compound; symmetry; system; theory; calculated band gap E_g [eV]
Mg2SnTiO6 (magnesium tin titanium oxide); No. 25; -; HSE06; 3.9
Mg5Cd3S8; P222; -0.5% uniaxial strain along [100]; r2SCAN; 3.0
cubic PbZrO3; Pm-3m; -; AM05; 2.3
V3Zn; Pmm2; -; PBEsol; 0.0
PbSrZr2O6 (lead strontium zirconium oxide); No. 8; -; PBE; 3.5
CdSeTe2Zn2; No. 8; -2.4% biaxial strain in the (010) plane; revTPSS; 1.0
MoSeTe; -; nanosheet; r2SCAN; 1.3
AgAsClNi; No. 160; +0.8% biaxial strain in the (0001) plane; PBE; 0.0